Calculations on a (201) slab of EuMn<sub>2</sub>O<sub>5</sub> [Pbam] with r2SCAN yield a workfunction of 4.76 eV.
With r2SCAN, we obtain for Ta<sub>4</sub>AlC<sub>2</sub> [Cmcm] an atomic volume of 13.8 Å³ per atom.
Calculations on the (010) surface of Hf5Zr2N2 [C2/m] with PBEsol yield an E<sub>surf</sub> of 1.77 J m⁻².
With RPA, on RPBE's structures, we obtain for a (110) slab of B2 NdZn (sites: 1) a RPA adsorption energy of N of -1.62 eV.